Na3Tl (I4/mmm)
functional: Eliashberg theory (on r2SCAN's linear response, with PBEsol's spin-orbit correction)
λ × mean-squared phonon energy: 32.6 meV²
r2SCAN logarithmically averaged phonon energy ħω_log, with the spin-orbit coupling correction if any: 5.1 meV

ZrGe (Pnma)
functional: r2SCAN meta-GGA
λ × mean-squared phonon energy: 60.1 meV²
r2SCAN logarithmically averaged phonon energy ħω_log, with the spin-orbit coupling correction if any: 18.8 meV

B2 YIn
functional: r2SCAN meta-GGA
λ × mean-squared phonon energy: 38.7 meV²
r2SCAN logarithmically averaged phonon energy ħω_log, with the spin-orbit coupling correction if any: 9.5 meV

CrB-type strontium monosilicide (Cmcm)
functional: r2SCAN meta-GGA
λ × mean-squared phonon energy: 103 meV²
r2SCAN logarithmically averaged phonon energy ħω_log, with the spin-orbit coupling correction if any: 19.5 meV